Calculated properties

compound & space group & case & functional & remark & result \\
\hline
H2KO6P2V & Cmc2_1, No. 36 & - & r2SCAN+U & - & mean atomic volume 12.6 Å3/atom \\
CoRhTe6Zr & P2_1/m, No. 11 & - & r2SCAN+rVV10 & - & mean atomic volume 25.5 Å3/atom \\
Nb2O5V & Cc, No. 9 & - & r2SCAN+U & - & calculated energy gap 0.23 eV \\
HoMnPS & Pnma & - & r2SCAN+rVV10 & - & density ρ 5.42 g/cc; E_compound − E_competing phases 66 meV atom⁻¹ \\
BaBiF7Sn & P4mm, No. 99 & - & r2SCAN meta-GGA & - & density ρ 6.59 g/cc; E_compound − E_competing phases 144 meV atom⁻¹; cohesive energy 4.28 eV atom⁻¹ \\
Cs13Fe17O32 & I-4 & - & r2SCAN+U & - & heat of formation -1.61 eV atom⁻¹ \\
Ca2Cu3Mn3O24Tc6Ti2 & P1, No. 1 & - & r2SCAN+U & - & heat of formation -2.08 eV atom⁻¹ \\
CrFeGe & P4/nmm, No. 129 & ISPIN = 1 & r2SCAN meta-GGA & - & density ρ 8.08 g/cc; cohesive energy 3.63 eV atom⁻¹; density of states at the Fermi level 1.576 per eV per atom \\
CuMg2O3 & Immm, No. 71 & - & r2SCAN+U & - & mean atomic volume 9.3 Å3/atom \\
Mn2CoGeN & P4/mmm & - & r2SCAN meta-GGA & the magnetic order is undecided & maximum on-site magnetic moment 3.11 μ_B; saturation magnetisation μ_0M_s 0.29 T; magnitude of the spin polarization at the Fermi level 34 %; magnetic energy difference ΔE = E_other − E_FM (lowest-energy other order) -62 meV per magnetic atom \\
AlSc2Ti & Pbcm, No. 57 & - & r2SCAN meta-GGA & - & density ρ 3.38 g/cc; E_compound − E_competing phases 23 meV atom⁻¹; cohesive energy 4.36 eV atom⁻¹; density of states at the Fermi level 0.62 per eV per atom \\
ThMn2AlGe & I4mm & - & r2SCAN meta-GGA & - & heat of formation -0.44 eV atom⁻¹ \\
N2O14Se3Zr10 & I-4m2, No. 119 & - & r2SCAN+rVV10 & - & net spin moment 0.00 Bohr magnetons per atom \\
Li2BeTiO4 & I-4 & - & r2SCAN meta-GGA & - & density ρ 2.88 g/cc; E_compound − E_competing phases 80 meV atom⁻¹; cohesive energy 5.69 eV atom⁻¹ \\
V4SiCO8 & P-1 & - & r2SCAN+U & - & heat of formation -2.10 eV atom⁻¹ \\
BaMn4As2Te2 & I4/mmm & - & r2SCAN+rVV10 & - & mean atomic volume 25.3 Å3/atom \\
Cu2O5Y2 & P2_1/m, No. 11 & - & r2SCAN+U & - & net spin moment 0.00 Bohr magnetons per atom \\
InZrSbO6 & P21/c & - & r2SCAN+rVV10 & - & net spin moment 0.00 Bohr magnetons per atom \\
FKMnMoO4 & C2/c, No. 15 & - & HSE06 hybrid DFT & - & calculated energy gap 4.22 eV \\
Mg2Se4W & C2/m, No. 12 & - & r2SCAN+rVV10 & - & density ρ 5.93 g/cc; E_compound − E_competing phases 294 meV atom⁻¹; cohesive energy 4.07 eV atom⁻¹ \\
ScMgAg & Pnma & - & r2SCAN meta-GGA & - & mean atomic volume 20.3 Å3/atom \\
La2O4Si & P2_1, No. 4 & - & r2SCAN meta-GGA & - & density ρ 5.29 g/cc; E_compound − E_competing phases 66 meV atom⁻¹; cohesive energy 6.74 eV atom⁻¹ \\
BiGa2OF7 & Imm2 & (103) surface & r2SCAN meta-GGA & - & E_surf 0.50 J m⁻² \\
Ru2CuSn & Pma2 & - & r2SCAN meta-GGA & - & mean atomic volume 14.6 Å3/atom \\